formula; theory; remark; log10 of an upper bound on the high-pressure-limit rate coefficient in cm³ molecule⁻¹ s⁻¹ at 100 °C; log10 of an upper bound on the high-pressure-limit rate coefficient in cm³ molecule⁻¹ s⁻¹ at 200 °C; log10 of an upper bound on the high-pressure-limit rate coefficient in cm³ molecule⁻¹ s⁻¹ at 300 °C; log10 of an upper bound on the high-pressure-limit rate coefficient in cm³ molecule⁻¹ s⁻¹ at 400 °C
gas-phase reaction of AlCl3 with (CH3)3CNH2 to form Al((CH3)3CNH)Cl2 by proton transfer and HCl elimination; collision-limit rate theory on PW6B95-D3(BJ)//ωB97X-D3(BJ); "the same calculation in ωB97M-V missed its lab check on rates; no saddle was found, and the real rate may be far lower; the pair may be trapped as a complex"; -18.0; -16.4; -15.4; -14.7
the gas-phase ligand exchange ScBr3 + Zn(C2H5)2 → Sc(C2H5)Br2 + Zn(C2H5)Br; collision-limit rate theory on ωB97M-V//ωB97X-D3(BJ); "not checked against measurements; no saddle was found, and the real rate may be far lower"; -11.1; -10.7; -10.4; -10.1